Within TASK, a near-interfacial V_O center in the SiO2 (amorphous)/β-Ga2O3(-201) stack (3.8 Å into the β-Ga2O3 from interface 2, at a site bonded to 3 Ga) (remark: one site in one model; the same calculation in HSE06 missed its lab check) is found to have a defect transition energy (+2/0) measured upward from the top of the β-Ga2O3 valence band of 2.03 eV.

an O vacancy near the interface of amorphous Al2O3 on β-Ga2O3(-201) (3.4 Å into the amorphous Al2O3 from interface 1, at a site bonded to 3 Al) was studied in HSE06 (remark: one site in one model; one charge is only metastable; a lower structure may be missing; this method missed its lab check), where its defect transition energy (+2/+1) measured upward from the top of the β-Ga2O3 valence band equals 4.49 eV, its transition level below conduction band of β-Ga2O3 (+2/+1) equals -0.29 eV, its (+2/+1) charge transition level above the VBM of amorphous Al2O3 equals 3.81 eV and its conduction band minimum of amorphous Al2O3 minus the (+2/+1) charge transition level equals 1.63 eV.